At the vdW-DF3-opt2 level, the MoV₃ (001) surface (Cmcm) (8.6 Å thick layer) shows a vacuum work function of 4.91 eV. At the PBEsol level, a (010) film of CaAgGe2 (about 8 Å thick (on the ordered crystal's own axes)) shows a vacuum work function of 4.07 eV. At the HSE06 level, the CaNiSb₂ (100) surface (P4/nmm) (10.8 Å thick layer) shows a vacuum work function of 4.22 eV. According to WC, the Co₂Ga₂Ge (101̄0) surface (P3̄m1) (13.7 Å thick layer) has a vacuum work function of 4.60 eV. According to PBEsol, the NTi₃Zn₂ (001) surface (P4₁32) (5.1 Å thick layer) has a vacuum work function of 3.76 eV. According to r2SCAN, the (100) surface of Pd2AuAg2In2 (C2/m) (13.7 Å film) has a vacuum work function of 4.21 eV. At the LDA level, the (001) surface of Ca4IrZn (C2/c) (8.2 Å film) shows a vacuum work function of 2.00 eV. At the MS1 level, the CdSn₄Te₅ (100) surface (I4/m) (19.7 Å thick layer) shows a vacuum work function of 4.22 eV.